Calculated properties

## Nb2Hf (Fd-3m)
SevenNet-l3i5 (machine-learned potential) results
cell volume per atom: 19.8 Å3/atom

## Fe2SSe (P4mm)
rVV10 results
remark: doubtful
DOS near EF (about ±0.2 eV): 0.639 states/eV per atom
mean carrier speed at the Fermi energy: 2.659 10⁵ m/s
GH: 26.41 GPa
Young's modulus (Voigt–Reuss–Hill average): 67.09 GPa
elastic stiffness coefficient c11: 132.1 GPa
elastic stiffness coefficient c12: 68.54 GPa

## ordered Ge0.5Si0.5O2 (I-4), under uniaxial strain of +1% in the [001] direction
PBEsol results
E_strain: 0.200 meV atom⁻¹
uniaxial stress σ (positive in tension): 0.482 GPa

## Sb (Pm-3m), at 8 GPa
PBEsol results
mean carrier speed at the Fermi energy: 16.77 10⁵ m/s

## t-tellurium
PBE results
frequency of the lowest Γ-point optical mode (negative values denote imaginary frequencies): 81.90 cm^-1

## delafossite copper indium oxide (R-3m)
revPBE results
calculated E_gap: 0.43 eV

## ordered CuIn0.5Ga0.5O2 (P-3m1)
revPBE results
calculated Eg (direct): 0.825 eV

## ordered PbSe0.4Te0.6 (R3m)
PBE results
calculated E_gap: 0.54 eV

## τ-MnAl (P4/mmm)
PBEsol results
ΔEf: -0.24 eV per atom
measured: MnAl (phase not stated): formation enthalpy = -43.4 kJ/mol

## ordered In0.5Ga0.5As (P3m1)
PBEsol results
ΔEf: -0.22 eV per atom

## AlScCdTe4 (I-4)
LAK results
me*: 0.46 mₑ

## Ti3PtSi4 (Amm2)
MACE-MPA-0 (machine-learned potential) results
GH: 49.10 GPa
Young's modulus (Voigt–Reuss–Hill average): 130.1 GPa
Hill-averaged Poisson ratio: 0.325
longitudinal acoustic velocity (polycrystalline average): 5.364 km s⁻¹
shear sound speed (polycrystalline): 2.734 km s⁻¹
Debye temperature derived from elastic moduli: 376.2 K

## Sc2Co3Al9 (Cmcm)
PBE results
cell volume per atom: 14.9 Å3/atom

## SnZrHfS6 (P3m1), (0001) plane strained biaxially by +1%
rev-vdW-DF2 results
calculated E_gap: 0.76 eV

## Cr4NbC5 (R-3m)
PBEsol results
net magnetization: 0.47 μB per atom

## ordered Sn0.5Si0.25Ge0.25O2 (Pmmm), (001) plane strained biaxially by -1%
PBEsol results
longest center-to-vertex distance in the Sn coordination polyhedron: 2.037 Å
(001) out-of-plane strain: 0.377 %